- Sc$_4$SnBiN$_2$ in P$\bar{6}$m2, neutral tin antisite on the scandium site (site 1 of 2), 32-atom supercell: r2SCAN+SOC density of electronic states g(E) within roughly 0.4 eV on either side of the Fermi level 0.422 states/eV per atom
- Pb$_3$SnS$_4$ in Pmn2$_1$, neutral missing sulfur atom (site 1 of 3), 32-atom supercell: HSE06 calculated maximum gap around the Fermi energy 0.510 eV, calculated gap between the highest occupied and lowest unoccupied levels 0.510 eV